Formula; Space group; Functional; ΔHf [eV atom⁻¹]
orthorhombic AgSrBaGe3; Fmmm, orthorhombic; r2SCAN; -0.61